Computed values

* PtTaZn<sub>2</sub> in P4mm: DFT (r2SCAN) ρ<sub>ph</sub>(300 K) in the ab plane 19.79 micro-ohm cm, phonon-limited electrical resistivity ρ<sub>c</sub> at 300 K 15.88 micro-ohm cm, λ<sub>e</sub>-ph 0.359, electron mean free path at 300 K 13.63 nm
* α-sodium azide: DFT-LDA calculated direct gap E<sub>g</sub>,dir 4.385 eV
* Hf<sub>2</sub>In<sub>2</sub>N in R-3m, at 4 gigapascals: DFT (r2SCAN) (remark: without LO-TO splitting) maximum zone-center phonon frequency (no LO-TO splitting) 544 1/cm
* Hf<sub>2</sub>N<sub>4</sub>NbTi in Pmm2: optB88-vdW (remark: doubtful: it includes the strain energy of another functional's geometry) formation energy -1.9 eV/atom
* Pd<sub>3</sub>W in I4/mmm: TM atomic volume 15 Å^3/atom
* ZnGaAsS in R3m: hybrid DFT (HSE06) atomic volume 22 Å^3/atom
* Mg3ZnO4 in Cmmm, at 8 GPa: MS-B86bl atomic volume 9 Å^3/atom
* MgPbSnTe<sub>3</sub> in Imm2: DFT-LDA (remark: doubtful: it includes the strain energy of another functional's geometry) formation energy -0.5 eV/atom
* Sr2CaPbTe4 in P2/m, +1% uniaxial strain along [001]: BEEF-vdW atomic volume 37 Å^3/atom
* Ni2GeSb in P-6m2: DFT (PBEsol) atomic volume 15 Å^3/atom
* Ti2CuB2 in P4/mbm: SevenNet-0 (machine-learned potential) formation energy -0.6 eV/atom
* CaLaPt<sub>4</sub> in F-43m: MACE-MPA-0 (machine-learned potential) atomic volume 20 Å^3/atom
* As<sub>2</sub>LaPd in R-3m: DFT (r2SCAN) (remark: doubtful: it relaxed to a cell whose proportions differ from the given one's by over 8%) density of states N(E) averaged over approximately E<sub>F</sub> ± 0.2 eV 0.735 states/eV per atom, average Fermi velocity 4.651 10⁵ m/s, polycrystalline shear modulus in the Voigt-Reuss-Hill approximation 9.87 GPa, E<sub>VRH</sub> 28.59 GPa, C11 142.1 GPa, C12 83.30 GPa
* BrCl<sub>2</sub>P in P1: rVV10 conduction-band effective mass 0.47 m_e
* wolframite-type gallium tantalate in P2/c, -1.2% (001) biaxial strain: DFT (PBEsol) energy difference ΔE with respect to the unstrained lattice 3.570 meV/atom, average in-plane normal stress (+ tensile, − compressive) -4.568 GPa
* CoCu<sub>2</sub>Ni<sub>3</sub> in P3m1: DFT (r2SCAN) unit-cell edge length a 2.474 angstrom, c 12.24 angstrom, crystallographic density D<sub>x</sub> 9.267 g/cm^3, average distance from each atom to its closest neighbor 2.466 angstrom